Simulation summary

r2SCAN+rVV10 predicts that atomic H adsorbed on amorphous HfO2 with 6.7 OH per nm² (coverage 0.84 per nm²) (remark: not checked against measurements; one small patch, and a learned potential made the glass) has an adsorption energy (negative if bound) of -0.72 eV and an adsorption energy (against half a free H2 molecule) of 1.61 eV. rev-vdW-DF2//r2SCAN+rVV10 gives acetylacetone (enol) adsorbed on α-cristobalite SiO2(101) with 4.9 Si-CH3 per nm² (coverage 0.61 per nm², intact) (remark: not checked against measurements; at best metastable, as a reacted form is lower in r2SCAN+rVV10) an adsorption energy (negative if bound) of -0.35 eV. HSE06-D3//r2SCAN+rVV10 gives SiH₃Cl adsorbed on the clean, buckled-dimer Si(100)-p(2×2) surface (associative (non-dissociative) adsorption at 0.85 nm⁻²) (remark: the same calculation in r2SCAN+rVV10 missed its lab check; at best metastable, as a reacted form is lower in r2SCAN+rVV10) an adsorption energy (negative if bound) of -0.62 eV. optB88-vdW//rev-vdW-DF2 gives MoF6 adsorbed on Mo(110) precovered with 3.6 C2H5 per nm² (1.12 nm² cell) (remark: the same calculation in rev-vdW-DF2 missed its lab check on clean surfaces; the layer rearranges into a higher form than its reference, and a lower one may exist) an adsorption energy (negative if bound) of -3.36 eV. r2SCAN+rVV10 gives HCl adsorption on Ge(100)-2×1 with a single Cl on each atom of every dimer (associative (non-dissociative) adsorption at 0.78 nm⁻²) (remark: not checked against measurements) an adsorption energy (negative if bound) of -0.16 eV. RPBE gives MeNH2 adsorbed on bare Ru(0001) (coverage 0.99 per nm², intact) (remark: the same calculation in r2SCAN+rVV10 missed its lab check) an adsorption energy (negative if bound) of -0.68 eV. ωB97M-V//r2SCAN+rVV10 gives TiCl₄ on OH-terminated hexagonal La₂O₃(0001) with 10.0 OH per square nanometre (associative (non-dissociative) adsorption at 0.83 nm⁻²) (remark: not checked against measurements; one of several forms of this termination; the surface is metastable, as it has a lower form; a bond of the surface opens) an adsorption energy (negative if bound) of -3.67 eV. r2SCAN+rVV10 predicts that ZrCl4 adsorbed on hydroxylated bixbyite In2O3(111), with 3.4 bridging OH per nm² (coverage 0.56 per nm², intact) (remark: not checked against measurements; at best metastable, as a reacted form is lower in r2SCAN+rVV10; a bond of the surface opens) has an adsorption energy (negative if bound) of -3.00 eV. r2SCAN+rVV10 gives EtOH adsorbed on bare RuO2(110) (associative (non-dissociative) adsorption at 0.85 nm⁻²) (remark: this method missed its lab check; the slab's magnetism is unchecked; the slab's magnetism is probably much exaggerated) an adsorption energy (negative if bound) of -1.86 eV. RPBE-D3//r2SCAN+rVV10 predicts that MeOH adsorbed on chlorinated rutile TiO2(110), with 2.6 terminal Cl and 2.6 bridging Cl per nm² (coverage 0.87 per nm², intact) (remark: not checked against measurements; depends on the slab's thickness) has an adsorption energy (negative if bound) of -1.14 eV. RPA@PBEsol//r2SCAN+rVV10 gives RuCp2 adsorbed on amorphous Si3N4 with 4.3 NH2 and 4.3 NH per nm² (associative (non-dissociative) adsorption at 0.86 nm⁻²) (remark: not checked against measurements; one small patch, and a learned potential made the glass; the surface is metastable, as it has a lower form) an adsorption energy (negative if bound) of -0.57 eV. vdW-DF2 predicts that SF₄/NiAl(110), clean surface (associative (non-dissociative) adsorption at 1.08 nm⁻²) (remark: the same calculation in r2SCAN+rVV10 missed its lab check; at best metastable, as a reacted form is lower in r2SCAN+rVV10) has an adsorption energy (negative if bound) of -0.32 eV. vdW-DF2 gives BuSH adsorbed on Ir(111), with a quarter layer of O in fcc hollows (2×2) (associative (non-dissociative) adsorption at 0.98 nm⁻²) (remark: not checked against measurements) an adsorption energy (negative if bound) of -1.27 eV. rev-vdW-DF2//r2SCAN+rVV10 predicts that CF₂ on an unsupported h-BN monolayer (associative (non-dissociative) adsorption at 0.74 nm⁻²) (remark: not checked against measurements) has an adsorption energy (negative if bound) of -0.17 eV. optB88-vdW//rev-vdW-DF2 predicts that the Al(CH₃)₂Cl adsorbate on the Al/Co-terminated CoAl(110) facet (remark: the same calculation in rev-vdW-DF2 missed its lab check; some starts fell apart, so it may be short-lived) has an adsorption energy (negative if bound) of -1.54 eV and a formation energy (against Al(s), CH4(g), HCl(g) and H2(g)) of -1.61 eV. ωB97M-V//r2SCAN+rVV10 predicts that TiCl₄ on hydroxylated monoclinic ZrO₂(1̄11) with 4.5 bridging OH per nm² (associative (non-dissociative) adsorption at 0.75 nm⁻²) (remark: not checked against measurements; a bond of the surface opens) has an adsorption energy (negative if bound) of -3.04 eV. RPBE-D3//r2SCAN+rVV10 predicts that CF3 adsorbed on fluorinated α-Al2O3(0001), with 15.3 bridging F per nm² (coverage 0.73 per nm², intact) (remark: not checked against measurements) has an adsorption energy (negative if bound) of -0.12 eV. RPBE//rev-vdW-DF2 predicts that Ru(chd)(CO)3 adsorbed on Ru/Si-terminated CsCl-type RuSi(110) precovered with 12.9 Si per nm² (1.7 nm² cell, chd: 1,3-cyclohexadiene) (remark: the same calculation in rev-vdW-DF2 missed its lab check on clean surfaces) has an adsorption energy (negative if bound) of 0.49 eV and a change in adsorption energy from the clean surface (positive if weaker) of 0.13 eV. RPBE//rev-vdW-DF2 gives SiCl₃I/t-WSi₂(112) (Si-terminated) (remark: the same calculation in rev-vdW-DF2 missed its lab check) an adsorption energy (negative if bound) of 0.24 eV and a formation energy (against HCl(g), SiH4(g), HI(g) and H2(g)) of -2.38 eV. rev-vdW-DF2 predicts that Zn(C2H5)(dmap) adsorbed on Cu(111) (dmap: 1-dimethylamino-2-propoxide) (remark: this method missed its lab check) has an adsorption energy (negative if bound) of -1.51 eV and a formation energy (against Zn(s), CH4(g), H2O(g), NH3(g) and H2(g)) of 4.89 eV. optB88-vdW//rev-vdW-DF2 gives NHNH adsorbed on Rh(111) precovered with 11.9 F per nm² (1.01 nm² cell) (remark: the same calculation in rev-vdW-DF2 missed its lab check on clean surfaces) an adsorption energy (negative if bound) of -2.45 eV and a change in adsorption energy from the clean surface (positive if weaker) of -0.52 eV. optB88-vdW//rev-vdW-DF2 gives SiClF₃ on (010)-oriented NiSi with a mixed Ni/Si terminating layer (crystal axes chosen so that b < a < c) (remark: the same calculation in rev-vdW-DF2 missed its lab check) an adsorption energy (negative if bound) of -0.34 eV and a formation energy (against HF(g), SiH4(g), HCl(g) and H2(g)) of -5.16 eV. RPA+rSE@PBEsol//r2SCAN+rVV10 predicts that SiCl₄ on fluorinated rutile SnO₂(110) (4.7 terminal F and 4.7 bridging F per nm²) (associative (non-dissociative) adsorption at 0.78 nm⁻²) (remark: not checked against measurements; depends on the slab's thickness; at best metastable, as a reacted form is lower in r2SCAN+rVV10) has an adsorption energy (negative if bound) of -0.42 eV. vdW-DF2 predicts that Ti(NMe2)4 adsorbed on bare RuAl(110) (associative (non-dissociative) adsorption at 1.00 nm⁻²) (remark: the same calculation in r2SCAN+rVV10 missed its lab check) has an adsorption energy (negative if bound) of -1.23 eV.